Computed values

Crystal; Symmetry; Functional; Average Bader charge of Ba [e]; Average Bader charge of Ag [e]; Average Bader charge of Ga [e]
Ba-Ag-Ga compound Ba8Ag2Ga; C2/m, No. 12; DFT (r2SCAN); 0.75; -1.87; -2.25